{"compound": "Ba1 O2 Sr1", "space_group": "P4/mmm", "method": "RPA@r²SCAN", "remark": "doubtful: the cell and its end members may not have kept one structure", "energy of mixing ΔE_mix (reference states: BaO and SrO, both in space group Fm-3m) [meV atom⁻¹]": 51.81}